Calculated properties

r2SCAN+rVV10 predicts that PH2(tBu) adsorbed on hydroxylated α-Al2O3(0001), with 15.3 bridging OH per nm² (undissociated, 0.73 molecules/nm²) has a net Bader charge on the adsorbate of 0.03 e and a vacuum level shift on adsorption of -0.20 eV.

harmonic transition-state theory on RPBE//rev-vdW-DF2 gives HCl* → Cl* + H* on Cl-precovered Mo(110) (5.3 Cl atoms/nm²) (simulation cell of 1.12 nm² in the surface plane) (remark: an adsorbed state may be short-lived; the saddle is mainly another motion than the bond's breaking; the reactant is unbound in this method, so this means little) a log10 of the forward rate constant in s⁻¹ (200 °C) of 11.5, a log10 of the forward rate constant in s⁻¹ (300 °C) of 11.9 and a log10 of the forward rate constant in s⁻¹ (400 °C) of 12.2.

r2SCAN gives interstitial B at the coincidence interface of Si-terminated CoSi2(111) with β-Si3N4(0001) (ground-state interstitial site, one solute per 0.49 nm² of interface, 4:1 surface-cell match, rotation angle 0°, Si3N4 under -1.2% and -1.2% in-plane strain) (remark: not checked against measurements; an idealized interface, with no sites tried inside the Si3N4) a segregation energy from an interstitial site in bulk CoSi2 (negative if bound) of -1.32 eV.

LAK with a full core hole on r2SCAN geometries predicts that an O atom (of a hydroxyl; neighbours Ga at 1.96 Å (which has 4 O), In at 2.27 Å (6 O), In at 2.30 Å (6 O); H at 1.001 Å; 1.0 Å from the defect) at interstitial H (charge +1; as a hydroxyl; nearest metals Zn at 2.4 Å, In at 2.6 Å, Ga at 2.6 Å, In at 2.8 Å and In at 3.1 Å) in amorphous mixed oxide of indium, gallium and zinc in the atomic proportions 5:1:3 (remark: such values missed their lab check; a learned potential made the glass) has a shift of the onset of the O K-edge absorption (relative to the same atom without the defect) of 1.91 eV and a shift of the centroid of the O K-edge absorption (relative to the same atom without the defect) of 1.27 eV.

transition-state theory on rev-vdW-DF2//r2SCAN+rVV10 gives the ligand transfer F* + HCl → Cl* + HF, which hands Cl to a top Si atom (originally bonded to 3 O and 1 F) on α-cristobalite SiO2(101) with an F coverage of 4.9 nm⁻² (lateral cell area of 1.63 nm²) (remark: r2SCAN+rVV10 missed its lab check on barriers) a log10 of the rate of crossing the barrier in s⁻¹ (from the gas at 1 Torr, per free site, 150 °C) of -15.3, a log10 of the rate of crossing the barrier in s⁻¹ (from the gas at 1 Torr, per free site, 250 °C) of -11.9, a log10 of the rate of crossing the barrier in s⁻¹ (from the gas at 1 Torr, per free site, 350 °C) of -9.5, a log10 of the rate constant of crossing the barrier in s⁻¹ (from the adsorbed state, 150 °C) of -8.4 and a log10 of the rate constant of crossing the barrier in s⁻¹ (from the adsorbed state, 250 °C) of -4.8.

HSE06 predicts that V_O near the a-ZrO2/a-Al2O3 interface (mixed Al/Zr coordination (1 Al, 2 Zr), 1.7 Å inside a-ZrO2 from interface 2, E_F at the top of the a-ZrO2 valence band, μ set by molecular O2) (remark: one site in one model; includes a wider rearrangement of the stack; the carrier is trapped on other atoms nearby; not converged with the cell's size; not checked against measurements) has a formation energy (charge +1) of 1.79 eV.

DD-RSH-CAM predicts that interstitial nitrogen (N_i) in trigonal YOF (remark: a lower state may be missing; the carriers may be the host's own; a charge may not be stable; the host's gap may be too wide; this method missed its lab check) has a transition level above valence band (+3/+2) of 2.16 eV and a transition level below conduction band (+3/+2) of 6.36 eV.

r2SCAN predicts that an indium-site vacancy (V_In) in bixbyite In2O3 (Ia-3, cubic) (In site surrounded by 6 O atoms averaging 2.19 Å away, m_tot(q = +2) = 3 μB, m_tot(q = +1) = 2 μB) (remark: the same atoms are lower as another defect; the spin is unsure; one charge would lose its carrier to a band; the host also self-traps holes; such barriers missed their lab check, and real ones can be far lower) has a classical capture barrier from the configuration-coordinate curves (hole capture at charge +1) of 0.18 eV.